Calculated properties

According to r2SCAN, BaBiPtO6 in P312 has a mean on site force constant (Ba) of 69 N/m, a mean on site force constant (Bi) of 331 N/m, a mean on site force constant (Pt) of 656 N/m and a mean on site force constant (O) of 172 N/m.

According to r2SCAN, CdGeAsP in Cc has a mean on site force constant (Cd) of 92 N/m, a mean on site force constant (Ge) of 189 N/m, a mean on site force constant (As) of 159 N/m and a mean on site force constant (P) of 170 N/m.

At the r2SCAN level, Ag2In2GeS6 in Cc shows a mean on site force constant (Ag) of 34 N/m, a mean on site force constant (In) of 148 N/m, a mean on site force constant (Ge) of 286 N/m and a mean on site force constant (S) of 134 N/m.

At the r2SCAN level, LaOTeSe2 in P4/nmm shows a mean on site force constant (La) of 166 N/m, a mean on site force constant (O) of 123 N/m, a mean on site force constant (Te) of 102 N/m and a mean on site force constant (Se) of 73 N/m.

At the r2SCAN level, KSrVO4 in P2_12_12_1 shows a mean on site force constant (K) of 47 N/m, a mean on site force constant (Sr) of 104 N/m, a mean on site force constant (V) of 840 N/m and a mean on site force constant (O) of 225 N/m.

According to r2SCAN, tetragonal Na3SbS4 in P-42_1c has a mean on site force constant (Na) of 24 N/m, a mean on site force constant (Sb) of 317 N/m and a mean on site force constant (S) of 104 N/m.

According to r2SCAN, La2ScVS6 in P2_1/c has a mean on site force constant (La) of 104 N/m, a mean on site force constant (Sc) of 133 N/m, a mean on site force constant (V) of 141 N/m and a mean on site force constant (S) of 106 N/m.

According to r2SCAN+U, BaMnO2Br in Cmcm has a mean on site force constant (Ba) of 91 N/m, a mean on site force constant (Mn) of 350 N/m, a mean on site force constant (O) of 198 N/m and a mean on site force constant (Br) of 36 N/m.

According to r2SCAN, Sc3BO6 in Cmc2_1 has a mean on site force constant (Sc) of 260 N/m, a mean on site force constant (B) of 414 N/m and a mean on site force constant (O) of 253 N/m.

According to r2SCAN, Ti3W in Fm-3m has a mean on site force constant (Ti) of 96 N/m and a mean on site force constant (W) of 99 N/m.

At the r2SCAN+rVV10 level, In2Te2S in Imm2 shows a mean on site force constant (In) of 129 N/m, a mean on site force constant (Te) of 101 N/m and a mean on site force constant (S) of 112 N/m.

According to r2SCAN+rVV10, Cu2ZnSnTe3Se in Cm has a mean on site force constant (Cu) of 70 N/m, a mean on site force constant (Zn) of 83 N/m, a mean on site force constant (Sn) of 148 N/m, a mean on site force constant (Te) of 126 N/m and a mean on site force constant (Se) of 124 N/m.